{"formula": "Hf₅NiSb₃", "sg": "P6₃/mcm, no. 193", "case": "r2SCAN-relaxed structure", "xc": "DFT-HSE06", "ballistic conductance per unit area across the (0001) plane [×10¹⁵ S/m²]": 0.572, "ballistic conductance per unit area across the (10-10) plane [×10¹⁵ S/m²]": 0.262, "ballistic conductance per unit area across the (11-20) plane [×10¹⁵ S/m²]": 0.263, "ballistic conductance per unit area across the (10-11) plane [×10¹⁵ S/m²]": 0.482}
{"formula": "La₂Ni₃", "sg": "Cmce, no. 64", "case": "crystal structure from r2SCAN, cell edges a, c, b in order of increasing length", "xc": "LAK", "ballistic conductance per unit area across the (111) plane [×10¹⁵ S/m²]": 0.459}
{"formula": "NaPd₃H₂", "sg": "Cmmm, no. 65", "case": "DFT-r2SCAN optimised structure, c0 < a0 < b0", "xc": "DFT-r2SCAN", "ballistic conductance per unit area across the (111) plane [×10¹⁵ S/m²]": 0.571}
{"formula": "α-Ti₃SiC₂", "xc": "DFT-r2SCAN", "remark": "not checked against measurements", "ballistic conductance per unit area across the (0001) plane [×10¹⁵ S/m²]": 0.474, "ballistic conductance per unit area across the (10-10) plane [×10¹⁵ S/m²]": 0.468, "ballistic conductance per unit area across the (11-20) plane [×10¹⁵ S/m²]": 0.471, "ballistic conductance per unit area across the (10-11) plane [×10¹⁵ S/m²]": 0.479, "average Sharvin conductance per unit area over all plane orientations [×10¹⁵ S/m²]": 0.500}
{"formula": "La₂RhIn₈", "sg": "P4/mmm, no. 123", "case": "r2SCAN-relaxed structure", "xc": "LAK", "ballistic conductance per unit area across the (001) plane [×10¹⁵ S/m²]": 0.275, "ballistic conductance per unit area across the (100) plane [×10¹⁵ S/m²]": 0.460, "ballistic conductance per unit area across the (110) plane [×10¹⁵ S/m²]": 0.482, "ballistic conductance per unit area across the (101) plane [×10¹⁵ S/m²]": 0.449, "ballistic conductance per unit area across the (111) plane [×10¹⁵ S/m²]": 0.469}
{"formula": "La₂Al₃Ge₄", "sg": "Cmce, no. 64", "case": "crystal structure from r2SCAN, cell edges a, c, b in order of increasing length", "xc": "DFT-r2SCAN", "ballistic conductance per unit area across the (001) plane [×10¹⁵ S/m²]": 0.226, "ballistic conductance per unit area across the (100) plane [×10¹⁵ S/m²]": 0.341, "ballistic conductance per unit area across the (010) plane [×10¹⁵ S/m²]": 0.169, "ballistic conductance per unit area across the (110) plane [×10¹⁵ S/m²]": 0.329, "ballistic conductance per unit area across the (101) plane [×10¹⁵ S/m²]": 0.324, "ballistic conductance per unit area across the (011) plane [×10¹⁵ S/m²]": 0.210}
{"formula": "HfP₂", "sg": "Pnma, no. 62", "case": "r2SCAN-optimized geometry with lattice parameters b < a < c", "xc": "DFT-r2SCAN", "ballistic conductance per unit area across the (111) plane [×10¹⁵ S/m²]": 0.130}
{"formula": "CaNiIn4", "sg": "Cmcm", "case": "r2SCAN structure, axes a < c < b", "xc": "DFT-r2SCAN", "ballistic conductance per unit area across the (111) plane [×10¹⁵ S/m²]": 0.520}
{"formula": "LiRhIn₂", "sg": "Fm-3m, no. 225", "xc": "DFT-PBEsol", "remark": "not checked against measurements", "ballistic conductance per unit area across the (001) plane [×10¹⁵ S/m²]": 0.815, "ballistic conductance per unit area across the (110) plane [×10¹⁵ S/m²]": 0.779, "ballistic conductance per unit area across the (111) plane [×10¹⁵ S/m²]": 0.811, "average Sharvin conductance per unit area over all plane orientations [×10¹⁵ S/m²]": 0.801}
{"formula": "Heusler Rh₂CuSn", "xc": "LAK", "remark": "not checked against measurements", "ballistic conductance per unit area across the (001) plane [×10¹⁵ S/m²]": 0.588, "ballistic conductance per unit area across the (110) plane [×10¹⁵ S/m²]": 0.540, "ballistic conductance per unit area across the (111) plane [×10¹⁵ S/m²]": 0.559, "average Sharvin conductance per unit area over all plane orientations [×10¹⁵ S/m²]": 0.560}
{"formula": "SrAu₂In₂", "sg": "Pnma, no. 62", "case": "r2SCAN-optimized geometry with lattice parameters b < a < c", "xc": "LAK", "ballistic conductance per unit area across the (111) plane [×10¹⁵ S/m²]": 0.414}
{"formula": "LuCoGe₂", "sg": "Cmcm, no. 63", "case": "crystal structure from r2SCAN, cell edges a, c, b in order of increasing length", "xc": "DFT-PBEsol", "ballistic conductance per unit area across the (111) plane [×10¹⁵ S/m²]": 0.698}
{"formula": "YNi12B6", "sg": "R-3m", "case": "r2SCAN structure", "xc": "DFT-PBEsol", "ballistic conductance per unit area across the (0001) plane [×10¹⁵ S/m²]": 0.587, "ballistic conductance per unit area across the (10-10) plane [×10¹⁵ S/m²]": 0.527, "ballistic conductance per unit area across the (11-20) plane [×10¹⁵ S/m²]": 0.518, "ballistic conductance per unit area across the (10-11) plane [×10¹⁵ S/m²]": 0.552}
{"formula": "hexagonal Mg₂Ni", "case": "r2SCAN-relaxed structure", "xc": "DFT-PBEsol", "ballistic conductance per unit area across the (0001) plane [×10¹⁵ S/m²]": 0.582, "ballistic conductance per unit area across the (10-10) plane [×10¹⁵ S/m²]": 0.468, "ballistic conductance per unit area across the (11-20) plane [×10¹⁵ S/m²]": 0.473, "ballistic conductance per unit area across the (10-11) plane [×10¹⁵ S/m²]": 0.482}
{"formula": "BaAg", "sg": "Pnma, no. 62", "case": "crystal structure from r²SCAN, cell edges b, c, a in order of increasing length", "xc": "DFT-r2SCAN", "ballistic conductance per unit area across the (111) plane [×10¹⁵ S/m²]": 0.272}
{"formula": "L12 PtCu₃", "case": "r2SCAN-relaxed structure", "xc": "DFT-r2SCAN", "ballistic conductance per unit area across the (001) plane [×10¹⁵ S/m²]": 0.802, "ballistic conductance per unit area across the (110) plane [×10¹⁵ S/m²]": 0.872, "ballistic conductance per unit area across the (111) plane [×10¹⁵ S/m²]": 0.879}
{"formula": "Al2NiSc", "sg": "Cmcm", "case": "r2SCAN structure, axes a < c < b", "xc": "LAK", "ballistic conductance per unit area across the (111) plane [×10¹⁵ S/m²]": 0.521}
{"formula": "TaNi₂Te₂", "sg": "Pnma, no. 62", "case": "r2SCAN-optimized geometry with lattice parameters b < a < c", "xc": "LAK", "remark": "without dispersion, so weakly bound layers or chains may lie too far apart", "ballistic conductance per unit area across the (001) plane [×10¹⁵ S/m²]": 0.0494, "ballistic conductance per unit area across the (100) plane [×10¹⁵ S/m²]": 0.390, "ballistic conductance per unit area across the (010) plane [×10¹⁵ S/m²]": 0.408, "ballistic conductance per unit area across the (110) plane [×10¹⁵ S/m²]": 0.409, "ballistic conductance per unit area across the (101) plane [×10¹⁵ S/m²]": 0.367, "ballistic conductance per unit area across the (011) plane [×10¹⁵ S/m²]": 0.401}
{"formula": "Pt2Si", "sg": "I4/mmm", "xc": "DFT-HSE06", "remark": "not checked against measurements", "ballistic conductance per unit area across the (001) plane [×10¹⁵ S/m²]": 0.992, "ballistic conductance per unit area across the (100) plane [×10¹⁵ S/m²]": 0.481, "ballistic conductance per unit area across the (110) plane [×10¹⁵ S/m²]": 0.529, "ballistic conductance per unit area across the (101) plane [×10¹⁵ S/m²]": 0.690, "ballistic conductance per unit area across the (111) plane [×10¹⁵ S/m²]": 0.619, "average Sharvin conductance per unit area over all plane orientations [×10¹⁵ S/m²]": 0.685}
{"formula": "Mg₃In", "sg": "R-3m, no. 166", "case": "r2SCAN-relaxed structure", "xc": "DFT-PBEsol", "ballistic conductance per unit area across the (0001) plane [×10¹⁵ S/m²]": 0.615, "ballistic conductance per unit area across the (10-10) plane [×10¹⁵ S/m²]": 0.601, "ballistic conductance per unit area across the (11-20) plane [×10¹⁵ S/m²]": 0.605, "ballistic conductance per unit area across the (10-11) plane [×10¹⁵ S/m²]": 0.605}
{"formula": "Heusler LiAg2In", "sg": "Fm-3m", "case": "r2SCAN structure", "xc": "DFT-HSE06", "ballistic conductance per unit area across the (001) plane [×10¹⁵ S/m²]": 0.803, "ballistic conductance per unit area across the (110) plane [×10¹⁵ S/m²]": 0.774, "ballistic conductance per unit area across the (111) plane [×10¹⁵ S/m²]": 0.802}
{"formula": "marcasite-type CoAs₂", "case": "DFT-r2SCAN optimised structure, c0 < a0 < b0", "xc": "DFT-PBEsol", "ballistic conductance per unit area across the (111) plane [×10¹⁵ S/m²]": 0.416}
{"formula": "K6ZnBi5", "sg": "Pmmn", "case": "r2SCAN structure, axes a < c < b", "xc": "r²SCAN+SOC", "remark": "without dispersion, so weakly bound layers or chains may lie too far apart; its Fermi surface is small, so slight doping could change this greatly", "ballistic conductance per unit area across the (001) plane [×10¹⁵ S/m²]": 0.00584, "ballistic conductance per unit area across the (100) plane [×10¹⁵ S/m²]": 0.0895, "ballistic conductance per unit area across the (010) plane [×10¹⁵ S/m²]": 0.00691, "ballistic conductance per unit area across the (110) plane [×10¹⁵ S/m²]": 0.0843, "ballistic conductance per unit area across the (101) plane [×10¹⁵ S/m²]": 0.0808, "ballistic conductance per unit area across the (011) plane [×10¹⁵ S/m²]": 0.00630}
{"formula": "BaNb₇O₉", "sg": "P4/mmm, no. 123", "case": "r2SCAN-relaxed structure", "xc": "LAK", "ballistic conductance per unit area across the (001) plane [×10¹⁵ S/m²]": 0.112, "ballistic conductance per unit area across the (100) plane [×10¹⁵ S/m²]": 0.318, "ballistic conductance per unit area across the (110) plane [×10¹⁵ S/m²]": 0.304, "ballistic conductance per unit area across the (101) plane [×10¹⁵ S/m²]": 0.303, "ballistic conductance per unit area across the (111) plane [×10¹⁵ S/m²]": 0.298}